Calculated properties

RPBE//rev-vdW-DF2 gives RuCp2 adsorbed on Ru(10-15) precovered with 11.8 H per nm² (surface cell area 1.69 nm²) (remark: the same calculation in rev-vdW-DF2 missed its lab check on clean surfaces; an adsorbate's ring lies on the surface, and has nearly left its metal) a ΔE_ads (negative for stable adsorption) of 0.64 eV. rev-vdW-DF2 gives Si2H6 adsorbed on Mo(110) precovered with 2.3 acac per nm² (1.75 nm² cell, acac: acetylacetonate) (remark: this method missed its lab check on clean surfaces; it may split as it lands; the layer has a lower arrangement that the search missed) a ΔE_ads (negative for stable adsorption) of -1.63 eV.